Computed values

At the HSE06 level, ordered Ta0.5Nb0.5W0.5Mo0.5 (Cmm2) shows a density of states within about 0.4 eV of the Fermi level of 0.582 states/eV per atom.
At the PBEsol level, Se substituting for Mo in MoAs2 (C2/m) (1 in 12) shows a density of states within about 0.4 eV of the Fermi level of 0.423 states/eV per atom.
According to WC, Ag2Al2Co (Fmmm) has a density of states within about 0.4 eV of the Fermi level of 0.768 states/eV per atom, a spin polarisation near the Fermi level of -52.92 % and a largest spin moment on one atom of 1.729 μB.
At the PBEsol+SOC level, chromium replacing molybdenum (Cr_Mo) (site 1 of 4) in CMo4N4Ta (P3m1) (25% Cr) shows a density of states within about 0.4 eV of the Fermi level of 0.505 states/eV per atom.
According to r²SCAN-L, W substituting for Zr in ZrTe (P-6m2) (1 in 18) has a density of states within about 0.4 eV of the Fermi level of 0.411 states/eV per atom.
At the BEEF-vdW level, a neutral platinum-site vacancy (V_Pt) (site 5 of 5) in FePt14Ti (P4/mmm) (32-atom cell) shows a density of states within about 0.4 eV of the Fermi level of 1.041 states/eV per atom, a spin polarisation near the Fermi level of -4.03 %, a net spin moment of the cell of 9.078 μB and a largest spin moment on one atom of 3.240 μB.
At the MS-PBEl level, Cl6CrCs2Pb (I4/m) shows a density of states within about 0.4 eV of the Fermi level of 0.202 states/eV per atom, a spin polarisation near the Fermi level of 100 % and a largest spin moment on one atom of 3.649 μB.
At the r²SCAN level, a neutral germanium-on-tin antisite defect (Ge_Sn) in GeMo3Nb3Sn (R3) (32-atom cell) shows a density of states within about 0.4 eV of the Fermi level of 0.435 states/eV per atom.
According to OFR2, calcium replacing niobium (Ca_Nb) in L21 AlNbRu2 (1 in 8) has a density of states within about 0.4 eV of the Fermi level of 0.495 states/eV per atom.
According to rMS-RPBEl, Mg5Si3Sr2 (Cmm2) has a density of states within about 0.4 eV of the Fermi level of 0.253 states/eV per atom.
At the PBEsol level, scandium replacing hafnium (Sc_Hf) in AuCu4Hf (F-43m) (1 in 4) shows a density of states within about 0.4 eV of the Fermi level of 0.450 states/eV per atom.
At the PBEsol level, a neutral B interstitial in LaAgSb2 (P4/nmm) (32-atom cell) (remark: doubtful) shows a density of states within about 0.4 eV of the Fermi level of 0.223 states/eV per atom.
At the HSE12s level, α-C2SiTi3 shows a density of states within about 0.4 eV of the Fermi level of 0.251 states/eV per atom.
At the r²SCAN level, neutral hydrogen at an interstitial site (H_i) in Mg14ScY (P4/mmm) (64-atom cell) shows a density of states within about 0.4 eV of the Fermi level of 0.474 states/eV per atom.
According to r²SCAN, palladium replacing nickel (Pd_Ni) in NiPt3Si4Zr2 (P-4m2) (1 in 4) has a density of states within about 0.4 eV of the Fermi level of 0.348 states/eV per atom.
According to MS2, copper replacing titanium (Cu_Ti) in CsCl-type RuTi (25% Cu) has a density of states within about 0.4 eV of the Fermi level of 0.662 states/eV per atom.